Simulation summary

1. lithium ozonide (LiO<sub>3</sub>) (Fdd2, no. 43): r2SCAN meta-GGA D<sub>calc</sub> 2.19 g/cm³, atomization energy per atom 3.18 eV/atom
2. TlAgF6 (P21/c): r2SCAN meta-GGA D<sub>calc</sub> 6.25 g/cm³, signed distance to the hull of all other phases (positive above) 46 meV/atom, atomization energy per atom 2.82 eV/atom
3. ThCuCl<sub>6</sub> (C2, no. 5): r2SCAN meta-GGA D<sub>calc</sub> 3.49 g/cm³, signed distance to the hull of all other phases (positive above) 81 meV/atom, atomization energy per atom 3.98 eV/atom
4. Ir<sub>4</sub>CeB<sub>4</sub> (P4<sub>2</sub>/n, no. 86): r2SCAN meta-GGA D<sub>calc</sub> 13.57 g/cm³, N(E<sub>F</sub>) 0.57 per eV per atom